| compound | space group | case | theory | remark | top zone-centre optical mode [cm-1] |
|---|---|---|---|---|---|
| C15 Cr$_{2}$Nb | Fd-3m, #227 | -1.2% uniaxial strain along [110] | PBEsol | without LO-TO splitting | 418 |
| AgAlZr$_{2}$ | P4/mmm, #123 | +1.5% uniaxial strain along [110] | HSE06 | without LO-TO splitting | 298 |